Task: estimate the transition-state theory on rev-vdW-DF2//r²SCAN+rVV10 result for the reaction O-H* + HfCl4 → O-HfCl3* + HCl at a full inhibitor layer of trimethoxy(propyl)silane (bound by Si(nPr)(OMe)3 + H* → SiC5H13O2* + CH4O; 2.8 per nm²) on amorphous SiO2 with 4.1 OH per nm² (1.45 nm² cell, gas at 10 Pa) (remark: not checked against measurements; an unconfirmed saddle; one patch of a glass that a learned potential made; the separated products may be too high; the slab has a lower form; with estimated vibrations).
Answer: log10 of the net rate per site in s⁻¹, ignoring competing reactions (150 °C) -7.1, log10 of the net rate per site in s⁻¹, ignoring competing reactions (250 °C) -6.0 and log10 of the net rate per site in s⁻¹, ignoring competing reactions (350 °C) -5.3

Q: What does transition-state theory on optB88-vdW//r²SCAN+rVV10 give for the reaction Ru(EtCp)* + H2 → RuH* + EtCpH on amorphous Si3N4 with 4.3 NH2 and 4.3 NH per nm², carrying the product of N-H* + Ru(EtCp)2 → N-Ru(EtCp)* + EtCpH (1.16 nm² supercell, gas pressure 10 Pa) (remark: not checked against measurements; a structure isn't fully relaxed; its edge-sharing tetrahedra may be unusually reactive; one patch of a glass that a learned potential made; the precursor's own reaction is doubtful; the product can fall back, so it assumes a further step that takes 1 s; the slab has a lower form; with estimated vibrations)?
A: The log10 of the net rate per site in s⁻¹, ignoring competing reactions (150 °C) is -19.5, the log10 of the net rate per site in s⁻¹, ignoring competing reactions (250 °C) is -18.0, the log10 of the net rate per site in s⁻¹, ignoring competing reactions (350 °C) is -16.9 and the log10 of the net rate per site in s⁻¹, ignoring competing reactions (450 °C) is -14.5.